Simulation summary

formula	space group	case	method	remark	energy of formation [eV per atom]
LaAlY2Ag4	P4/mmm	1 + 1 superlattice	HSE06	doubtful: it includes the strain energy of another functional's geometry	-0.21
TiPd$_{2}$Al	#194	-	MS-PBEl	doubtful: it includes the strain energy of another functional's geometry	-0.78